Zr3Ir2AuZn3 in P-62m
functional: DFT-r2SCAN
Drude plasma energy ħΩ_p: 3.06 eV
rms band velocity at the Fermi level: 3.57 ×10⁵ m/s
λ × ρ0: 20.6 ×10⁻¹⁶ Ω m²
lowest free-carrier plasma energy: 2.70 eV
largest principal plasma frequency: 3.67 eV
best-axis ρλ: 15.0 ×10⁻¹⁶ Ω m²

BaMg₄Ag in Pmma
functional: DFT-r2SCAN
Drude plasma energy ħΩ_p: 3.93 eV
rms band velocity at the Fermi level: 4.94 ×10⁵ m/s
λ × ρ0: 18.1 ×10⁻¹⁶ Ω m²
lowest free-carrier plasma energy: 2.42 eV
largest principal plasma frequency: 4.86 eV
best-axis ρλ: 12.5 ×10⁻¹⁶ Ω m²

Ba₄CaSn₃O₁₂ in Im3̄m
functional: DFT-r2SCAN
Drude plasma energy ħΩ_p: 1.44 eV
rms band velocity at the Fermi level: 1.54 ×10⁵ m/s
λ × ρ0: 39.1 ×10⁻¹⁶ Ω m²
spin polarization of the current: -100 %

MgPt₂Ag in I4/mmm
functional: DFT-r2SCAN
Drude plasma energy ħΩ_p: 6.69 eV
rms band velocity at the Fermi level: 9.06 ×10⁵ m/s
λ × ρ0: 10.2 ×10⁻¹⁶ Ω m²
lowest free-carrier plasma energy: 5.83 eV
largest principal plasma frequency: 7.08 eV
best-axis ρλ: 9.30 ×10⁻¹⁶ Ω m²